Formula	Space group	Theory	Density [g/cc]
Ba12SrCa6 intermetallic	R-3	r2SCAN meta-GGA	2.96